DFT results

According to GGA-PBE, HfTa3Nb2N6 (hafnium tantalum niobium nitride) (space group P3m1) (cell parameters taken from HfZr3Nb2N6) has a mean density of states in a window of roughly ±0.4 eV centred on EF of 0.417 states/eV per atom. At the BLYP level, IrV3O8 (iridium vanadium oxide) (space group C2/m) shows a mean density of states in a window of roughly ±0.4 eV centred on EF of 0.481 states/eV per atom, a spin polarization near the Fermi level of 60.29 % and a maximum site-projected spin moment of 0.744 μB. At the r²SCAN level, WGeSi (space group Cm) shows a mean density of states in a window of roughly ±0.4 eV centred on EF of 0.151 states/eV per atom. According to r2SCAN+rVV10, MgAgN (space group Pnma) has a mean density of states in a window of roughly ±0.4 eV centred on EF of 0.141 states/eV per atom. According to r²SCAN, L10 MnNi (space group P4/mmm) (under 6 GPa pressure) (remark: doubtful: the run may have ended in a false, metastable or unconverged electronic or spin state) has a mean density of states in a window of roughly ±0.4 eV centred on EF of 0.583 states/eV per atom and a maximum site-projected spin moment of 3.628 μB. According to GGA-PBEsol, TaCr5N6 (tantalum chromium nitride) (space group P-6m2) (+3% (0001) biaxial strain) has a mean density of states in a window of roughly ±0.4 eV centred on EF of 0.741 states/eV per atom. According to rSCAN, Ti2AlO4 (titanium aluminum oxide) (space group Fd-3m) has a mean density of states in a window of roughly ±0.4 eV centred on EF of 0.489 states/eV per atom. At the GGA-PBE level, Ti2NbVO8 (space group Pmmm) (+2% biaxial strain in the (100) plane, other dimensions held) shows a mean density of states in a window of roughly ±0.4 eV centred on EF of 0.404 states/eV per atom, a spin polarization near the Fermi level of 63.00 % and a maximum site-projected spin moment of 1.301 μB. At the SCAN level, Mg2CdWTe6 (space group Pmmn) shows a mean density of states in a window of roughly ±0.4 eV centred on EF of 0.483 states/eV per atom. According to GGA-PBEsol, AgCu2Al (space group Imm2) (-1.6% uniaxial strain along [001]) has a mean density of states in a window of roughly ±0.4 eV centred on EF of 0.290 states/eV per atom and a σ_uniaxial (tensile > 0) of -0.972 GPa. At the GGA-PBE level, HfVCo2Si2 (hafnium vanadium cobalt silicide) (space group Pmc21) shows a mean density of states in a window of roughly ±0.4 eV centred on EF of 0.746 states/eV per atom. At the PBE+D3(BJ) level, NbW3Se8 (space group Pmm2) (-3% biaxial strain in the (010) plane) (remark: doubtful) shows a mean density of states in a window of roughly ±0.4 eV centred on EF of 0.300 states/eV per atom. At the GGA-PBE level, Ti3Ge2Si (space group P63/mmc) shows a mean density of states in a window of roughly ±0.4 eV centred on EF of 0.386 states/eV per atom. According to DFT-LDA, NbW2MoS8 (niobium tungsten molybdenum sulfide) (space group Pmm2) (+3% equibiaxial strain in (010), other strain components zero) has a mean density of states in a window of roughly ±0.4 eV centred on EF of 0.227 states/eV per atom, an E_strain of 27.01 meV/atom and an average in-plane stress (tensile positive) of 7.970 GPa. According to LAK, Nb5P6 (niobium phosphide) (space group P63/mcm) (+1.5% (0001) biaxial strain) has a mean density of states in a window of roughly ±0.4 eV centred on EF of 0.422 states/eV per atom. At the r²SCAN level, AuCu2Sn3 intermetallic (space group Cm) shows a mean density of states in a window of roughly ±0.4 eV centred on EF of 0.344 states/eV per atom. According to GGA-PBE, Ti3TaCo12 (space group R-3m) (+1.2% biaxial strain in the (0001) plane) has a mean density of states in a window of roughly ±0.4 eV centred on EF of 1.206 states/eV per atom. According to GGA-PBE, Nb3Al3C5 (space group P63/mmc) has a mean density of states in a window of roughly ±0.4 eV centred on EF of 0.295 states/eV per atom. At the GGA-PBEsol level, polydymite (Ni3S4) (-1.6% (001) biaxial strain) shows a mean density of states in a window of roughly ±0.4 eV centred on EF of 0.570 states/eV per atom, an E_strain of 5.058 meV/atom and an average in-plane stress (tensile positive) of -3.418 GPa. According to GGA-PBE, Nb2CN (space group P4/mmm) has a mean density of states in a window of roughly ±0.4 eV centred on EF of 0.413 states/eV per atom. At the GGA-PBE level, Ru2Rh3CoAl6 (space group Pmmm) shows a mean density of states in a window of roughly ±0.4 eV centred on EF of 0.332 states/eV per atom. According to DFT-LDA, CuNi4GaSe8 (copper nickel gallium selenide) (space group F-43m) (+1.5% (110) biaxial strain) has a mean density of states in a window of roughly ±0.4 eV centred on EF of 0.590 states/eV per atom. At the r²SCAN level, CoNi3Si2 (cobalt nickel silicide) (space group Pmc21) shows a mean density of states in a window of roughly ±0.4 eV centred on EF of 0.490 states/eV per atom. At the WC level, BiPd (space group Cmc21) (-0.8% biaxial strain in the (100) plane) shows a mean density of states in a window of roughly ±0.4 eV centred on EF of 0.441 states/eV per atom.